| formula | system | method | remark | result |
|---|---|---|---|---|
| chlorine-passivated germanium (110) surface | reaction Si2H6(g) + Cl* → SiH3* + SiH3Cl(g) (exchange with a surface group; the two bonds swap partners) at a surface Ge atom, surface cell area 1.36 nm² | r2SCAN+rVV10 | includes the strain of a crowded layer | zero-point vibrational contribution to ΔE_ads in the pre-reaction state 0.01 eV; zero-point vibrational energy (ZPVE) correction to the reaction energy between separated reactants and separated products 0.05 eV |
| mono-Cl-terminated Si(100)-(2×1) (one Cl bonded to each dimer atom) | etch step (*Ge)(*Si)(*SiCl)SiCl + Cl(g) → (*Si)(*SiCl)SiCl2 + *Ge• (Cl• breaking the Si-Ge back bond, from the Si side; Ge in place of one of the site's Si neighbours), surface unit cell of 1.18 nm² | r2SCAN+rVV10 | without the halogen atom's spin-orbit coupling | change in zero-point energy on adsorption, before reaction 0.01 eV |
| α-cristobalite SiO₂(101) at a single-silanol coverage of 4.9 groups/nm² | etch step (*O)SiF3 + HBr(g) → *OH + SiBrF3(g) (HBr breaking the last Si-O back bond; once the site has reacted with 2 HF), 1.63 nm² supercell | r2SCAN+rVV10 | a proton is already shared or passed in the adsorbed state | vibrational zero-point correction to ΔE_ads of the unreacted molecule 0.07 eV |
| six-coordinate site of α-AlF₃(011̄2) | ligand transfer F* + Sn(acac)2 → acac* + SnF(acac), which hands acac to a top Al atom (originally bonded to 6 F), surface unit cell of 1.92 nm² | r2SCAN+rVV10 | - | change in zero-point energy on adsorption, before reaction 0.02 eV |